First-principles data

PBEsol gives a sheet of MnCl2 a mh* (harmonic average over directions) of 1.081 m0 and a highest spin moment of any atom of 4.508 μ_B.
PBE gives Bi2InGaO6 (P-6m2) (at 3 GPa) a mh* (harmonic average over directions) of 1.333 m0.